## SnCl$_{4}$ on Si(100)-(2×1) with each dimer atom capped by a single H, coverage 0.85 per nm², reacted: split into SnCl3 (on Si) and Cl (on Si), 1 Sn-Cl bond opened
r2SCAN+rVV10 results
remark: not checked against measurements; other products may be lower
adsorption energy with surface reaction, referenced to the gas-phase molecule (exothermic negative): -1.14 eV

## N_O in a-InGaZnO$_{4}$ (cooling rate 270 K/ps), fourfold O site in the pristine host, with Ga at 1.88 Å, In at 2.08 and 2.36 Å, and Zn at 2.28 Å
r2SCAN meta-GGA results
remark: a learned potential made the glass; not checked against measurements, and a related check on crystals missed; a single hole may be bound too weakly; one site in one model
(0/−1) acceptor level below the conduction band: 0.83 eV
(0/−1) acceptor level above the valence band: 0.65 eV

## the gas-phase dissociative ionization e⁻ + Mo(C2H4)(CO)2 → Mo(CO)2⁺ + C2H4 + 2 e⁻
PBE0-D3(BJ)//ωB97X-D3(BJ) results
remark: not checked against measurements
thermochemical threshold at 0 K: 9.06 eV

## alpha-quartz SiO$_{2}$, $\mathrm{H_{i}}$-$\mathrm{O_{i}}$ pair, μ$_{tot}$(q = +1) = 0 μB, μ$_{tot}$(q = 0) = 1 μB, q = 0 in a metastable atomic configuration
HSE06 hybrid DFT results
offset ΔQ of the potential energy curve minima for charge states +1 and 0: 4.64 amu^½ Å
largest atom displacement on changing charge state, +1/0: 0.62 Å

## gas-phase reaction between RhCl(PF3)2 and CH3 yielding Rh(PF3)2 and CH3Cl by abstraction
ωB97X-D3(BJ) results
change in entropy from reactants to products at 298 K and 1 bar: 14.9 J/(mol K)
reaction zero-point energy change ΔE$_{ZPE}$: 15.0 kJ/mol

## a free-standing (-101) film of 8 cation layers cut from monoclinic (P21/c) ZrO2, with 3 NH3 taken up on each face per 35 Å² cell
r2SCAN+rVV10 results
remark: not checked against measurements; some molecules are loosely bound and turn easily; sensitive to the arrangement of H
ECN of cation layer 1 from the higher-vacuum-level face: 6.2
ECN of cation layer 2 from the higher-vacuum-level face: 6.8
ECN of cation layer 3 from the higher-vacuum-level face: 6.7
ECN of cation layer 4 from the higher-vacuum-level face: 6.7
ECN of cation layer 5 from the higher-vacuum-level face: 6.7
ECN of cation layer 6 from the higher-vacuum-level face: 6.7

## amorphous carbon-doped silicon oxide (SiCOH) with a methyl/Si molar ratio of unity (represented by Si$_{22}$C$_{22}$O$_{33}$H$_{66}$), reaction Si-CH3 + HF → Si-F + CH4 of one molecule with one Si-CH3 bond, single site chosen for a low-energy product: bond length 1.85 Å, Si under attack with 3 O and 1 C neighbors, departing C with 3 H and 1 Si neighbors and angles to the bond of 110°, 110° and 113°
r2SCAN+rVV10 results
remark: this method missed its lab check on reaction energies; the glass is a bond-switching model
ΔG$_{r}$ (byproduct removed to the gas phase, T = 25 °C, p$_{i}$ = 1 bar for every gas): -1.70 eV
ΔG$_{r}$ (byproduct removed to the gas phase, T = 400 °C, p$_{i}$ = 1 bar for every gas): -1.66 eV
ΔG$_{r}$ (byproduct removed to the gas phase, T = 900 °C, p$_{i}$ = 1 bar for every gas): -1.59 eV

## layered hexagonal (held flat) AlN with Lu on 8.33% of the cation sites, stress-free, one quasi-random Al44Lu4N48 cell
r2SCAN meta-GGA results
remark: the same calculation in HSE06 missed its lab check
theoretical E$_{g}$ (counting any defect levels): 3.5 eV